{"formula": "AgRhF6", "sg": "P-1", "case": "paired Ag-on-Rh and Rh-on-Ag antisites, charge: 0", "xc": "r²SCAN", "swap energy ΔE_swap for two nearby atoms [eV]": 1.65}
{"formula": "Na3VF6", "sg": "P21/c", "case": "Na and V on each other's sites, charge: 0", "xc": "r2SCAN+U", "swap energy ΔE_swap for two nearby atoms [eV]": 1.84}
{"formula": "In4Ga", "sg": "P4/nbm", "case": "Ga and In on each other's sites, charge: 0", "xc": "r²SCAN", "swap energy ΔE_swap for two nearby atoms [eV]": 0.22}
{"formula": "Cu2ZnSiSe4", "sg": "Pmn21", "case": "paired Cu-on-Zn and Zn-on-Cu antisites, charge: 0", "xc": "r²SCAN", "swap energy ΔE_swap for two nearby atoms [eV]": 0.18}
{"formula": "LiBC", "sg": "P63/mmc", "case": "B and Li on each other's sites, charge: 0", "xc": "r²SCAN", "remark": "ends as another defect, in which an exchanged atom lies far from the site that it was given", "swap energy ΔE_swap for two nearby atoms [eV]": 8.38}